Calculated properties

| Formula | Symmetry | Theory | Energy of mixing from Ca2AsCl and Ca2AsBr in the P3m1 structure [meV/atom] |
|---|---|---|---|
| As3Br2Ca6Cl | No. 157 | DFT-PBE | 1.800 |